At the DFT-PBEsol level, Ge impurity at the bcc Mo Σ7 (321)[-111] symmetric tilt GB (A = 0.93 nm² per solute) (remark: the same calculation in r2SCAN missed its lab check) shows a minimum segregation energy over all sites, relative to a substitutional site in bulk Mo (negative if bound) of -0.85 eV.